DD-RSH-CAM gives a Rh substitutional on Ge (Rh_Ge) in rhombohedral GeTe (remark: this charge state isn't settled) a shortest Rh–Ge bond length, q = -3 of 2.42 angstrom and a Δr(Rh) from the lattice site, q = -3 of 2.93 angstrom. DFT-r2SCAN gives Rh on Ge's site in diamond-cubic Ge [Fd-3m] a shortest Rh–Ge bond length, q = +1 of 2.40 angstrom, a Δr(Rh) from the lattice site, q = +1 of 0.08 angstrom, a shortest Rh–Ge bond length, q = 0 of 2.37 angstrom, a Δr(Rh) from the lattice site, q = 0 of 0.05 angstrom, a shortest Rh–Ge bond length, q = -1 of 2.32 angstrom and a Δr(Rh) from the lattice site, q = -1 of 0.26 angstrom.